Simulation summary

clean, 2×1-reconstructed (001) face of silicon, band of the umbrella of CH3 bonded to Si (one mode per cell) at the reacting site after the step SiH3CH3(g) → SiH2CH3* + H* (at neighbouring atoms of two dimers in one row (bare Ge and bare Ge)), 2.4 nm² supercell / DFT (PBEsol) (remark: the product may have lower forms) / harmonic wavenumber: 1204 cm-1
β-silicon nitride [No. 176], Hf–Mg defect pair (Hf_{Si}–Mg_{Si}), charge -2, C1 but nearly Cs symmetry, local vibrational mode: the 4th highest of 4, mostly of atoms other than the defect's Mg, in a phonon gap / DFT (r2SCAN) (remark: its lab check passed, but had no case like this; may lie within the host's longitudinal optical band) / harmonic wavenumber: 777 cm-1 / harmonic wavenumber (²⁶Mg in place of ²⁴Mg at the defect's Mg): 775 cm-1 / harmonic wavenumber (¹⁵N in place of ¹⁴N at an N 1.93 Å from the defect's Mg): 760 cm-1
low-cristobalite SiO2(101) (NH2 coverage: 4.9 nm⁻²), band of the N-H stretch of NH bonded to Hf and Si (one mode per cell) at the reacting site after the step N-H* + Hf(NEtMe)4 → N-Hf(NEtMe)3* + HNEtMe, 1.6 nm² supercell / r²SCAN+rVV10 (remark: such values missed their lab check in r2SCAN+rVV10; one of several forms of this termination; the product may have lower forms) / harmonic wavenumber: 3469 cm-1 / anharmonic wavenumber (Morse estimate): 3312 cm-1 / harmonic wavenumber with D in place of H: 2532 cm-1
hydroxylated MgO(111), with 13.1 bridging OH per nm², band of the symmetric C-H stretch of CH3 bonded to Si (3 modes per cell) at the reacting site after the step O-H* + SiMe3(NMe2) → O-SiMe3* + HNMe2, 0.9 nm² supercell / DFT (PBEsol) (remark: such values missed their lab check in r2SCAN+rVV10; the product may have lower forms) / harmonic wavenumber (intensity-weighted mean): 2930 cm-1
bare Ru(0001), band of the in-plane vibration of H bonded to three Ru (2 modes per cell) at the reacting site before the step Br* + H* → HBr (earlier: HBr dissociates at a bond to H), 1.0 nm² cell / r²SCAN+rVV10 (remark: such values missed their lab check in r2SCAN+rVV10) / harmonic wavenumber (intensity-weighted mean): 802 cm-1 / harmonic wavenumber with D in place of H: 567 cm-1
4H-silicon carbide [No. 186], Cl–H defect pair (Cl_{C}–H_{i}), 4H polytype, charge -1, C1 but nearly Cs symmetry, local vibrational mode: the 3rd highest of 3 / RPBE at r²SCAN's lattice / harmonic wavenumber: 1393 cm-1
hydroxylated monoclinic HfO2(-111) with terminal and bridging OH densities of 2.3 and 2.3 nm⁻² respectively, band of the bend of CH bonded to two C (the 7th highest in wavenumber of 9 such; one mode per cell) at the reacting site after the step OH* + aniline → NHPh* + H2O, 1.3 nm² supercell / DFT (PBEsol) (remark: such values missed their lab check in r2SCAN+rVV10; the product may have lower forms) / harmonic wavenumber: 880 cm-1
(0001)-oriented α-Al2O3 with a hydroxylated surface (15.3 bridging OH sites/nm²), band of the umbrella of CH3 bonded to N (2 modes per cell) at the reacting site after the step O-H* + SiMe2(NMe2)2 → O-SiMe2(NMe2)* + HNMe2, 1.4 nm² supercell / r²SCAN+rVV10 (remark: such values missed their lab check in r2SCAN+rVV10; the product may have lower forms) / harmonic wavenumber (intensity-weighted mean): 1434 cm-1 / harmonic wavenumber with D in place of H: 1076 cm-1
2H-MoS2 [P63/mmc], O on S's site next to Ta on Mo's site, 2H polytype, at the measured lattice, charge -1, Cs symmetry, local vibrational mode: the 2nd highest of 3 / RPBE (remark: may lie within the host's longitudinal optical band) / harmonic wavenumber: 477 cm-1
hafnon (hafnium orthosilicate), H interstitial, charge -1, C2h symmetry, local vibrational mode: the highest of 2 / PBEsol at r²SCAN's lattice (remark: rough, as the stretch pulls hard on its neighbours) / harmonic wavenumber: 2182 cm-1
monoclinic IGZO [No. 10], N–vacancy defect pair (N_{O}–Vac_{In}), Ga and Zn ordered in rows, charge +2, C1 symmetry, local vibrational mode: the 2nd highest of 3, an asymmetric O-N-O stretch / PBEsol at r²SCAN's lattice (remark: its lab check passed, but had no case like this) / harmonic wavenumber: 1188 cm-1
gaseous POF⁺, doublet, cation of: fluorooxophosphorus / ωB97X-D3(BJ) / harmonic wavenumber (mode 1 of 3 in ascending order): 303 cm-1 / harmonic wavenumber (mode 2 of 3 in ascending order): 971 cm-1 / harmonic wavenumber (mode 3 of 3 in ascending order): 1245 cm-1
gaseous RuBr2⁻, quartet, anion of: ruthenium dibromide / ωB97X-D3(BJ) / harmonic wavenumber (mode 1 of 4 in ascending order): 56 cm-1 / harmonic wavenumber (mode 2 of 4 in ascending order): 57 cm-1 / harmonic wavenumber (mode 3 of 4 in ascending order): 182 cm-1 / harmonic wavenumber (mode 4 of 4 in ascending order): 272 cm-1
gaseous GaOBr⁻, doublet, anion of: bromooxogallium / ωB97X-D3(BJ) / harmonic wavenumber (mode 1 of 3 in ascending order): 130 cm-1 / harmonic wavenumber (mode 2 of 3 in ascending order): 208 cm-1 / harmonic wavenumber (mode 3 of 3 in ascending order): 776 cm-1
gallium(III) arsenide, Sn–H defect pair (Sn_{Ga}–H_{i}), charge 0, C3v symmetry, local vibrational mode: the highest of 2, mainly a stretch of Sn-H / PBEsol at r²SCAN's lattice / harmonic wavenumber (64-site cell, one k-point): 1355 cm-1
gallium(III) nitride, F–H defect pair (F_{N}–H_{i}), charge +1, C1 symmetry, local vibrational mode: the 3rd highest of 4 / RPBE at r²SCAN's lattice / harmonic wavenumber (72-site cell, one k-point): 796 cm-1
Ge(100)-2×1 saturated with one OH and one H per dimer (OH groups aligned on one side of the row), band of the torsion of OH bonded to Ge (the higher in wavenumber of 2 such; one mode per cell) at the reacting site after the step O-H* + SiMe3(NMe2) → O-SiMe3* + HNMe2, 1.3 nm² supercell / r²SCAN+rVV10 (remark: the product may have lower forms) / harmonic wavenumber: 435 cm-1 / harmonic wavenumber with D in place of H: 313 cm-1